| Crystal | Space group | Method | Result |
|---|---|---|---|
| Nb2PdSi2 | C2/m | r2SCAN | EFG tensor eigenvalue V_zz for Pd 3.65 ×10²¹ V/m²; η_Q(Pd) 0.89; magnitude of the Pd quadrupole coupling constant 58.3 MHz; highest nuclear quadrupole resonance frequency of palladium 15.7 MHz |
| C13H11Cl2NO2S | P-1 | r2SCAN+rVV10 | EFG tensor eigenvalue V_zz for N -9.73 ×10²¹ V/m²; η_Q(N) 0.32; magnitude of the N quadrupole coupling constant 4.81 MHz; highest nuclear quadrupole resonance frequency of nitrogen 3.99 MHz; EFG tensor eigenvalue V_zz for S 4.22 ×10²¹ V/m²; η_Q(S) 0.19 |
| Pd₂InSn | Imma | r2SCAN | EFG tensor eigenvalue V_zz for In -9.66 ×10²¹ V/m²; η_Q(In) 0.21; magnitude of the In quadrupole coupling constant 180 MHz; highest nuclear quadrupole resonance frequency of indium 30.0 MHz; EFG tensor eigenvalue V_zz for Sn -11.3 ×10²¹ V/m²; η_Q(Sn) 0.31 |
| C₆H₁₄Cl₂FeNO₅ | P-1 | r2SCAN+rVV10 | EFG tensor eigenvalue V_zz for N -3.09 ×10²¹ V/m²; η_Q(N) 0.09; magnitude of the N quadrupole coupling constant 1.53 MHz; highest nuclear quadrupole resonance frequency of nitrogen 1.18 MHz; EFG tensor eigenvalue V_zz for Fe 1.57 ×10²¹ V/m²; η_Q(Fe) 0.56 |
| Mg₂AgSn | P4/mmm | r2SCAN | EFG tensor eigenvalue V_zz for Sn -9.67 ×10²¹ V/m²; η_Q(Sn) 0.00 |
| Ca₄SiSb | P4/mmm | r2SCAN | EFG tensor eigenvalue V_zz for Sb 0.35 ×10²¹ V/m²; η_Q(Sb) 0.00; magnitude of the Sb quadrupole coupling constant 4.61 MHz; highest nuclear quadrupole resonance frequency of antimony 1.38 MHz |
| LiPaUSe₄ | Imma | r2SCAN+rVV10 | EFG tensor eigenvalue V_zz for Li -0.016 ×10²¹ V/m²; η_Q(Li) 0.72; magnitude of the Li quadrupole coupling constant 0.016 MHz; highest nuclear quadrupole resonance frequency of lithium 0.008 MHz |
| Ti₃Nb₂Ga | P-3m1 | r2SCAN | EFG tensor eigenvalue V_zz for Nb -0.70 ×10²¹ V/m²; η_Q(Nb) 0.00; magnitude of the Nb quadrupole coupling constant 5.45 MHz; highest nuclear quadrupole resonance frequency of niobium 0.908 MHz; EFG tensor eigenvalue V_zz for Ga -1.86 ×10²¹ V/m²; η_Q(Ga) 0.00 |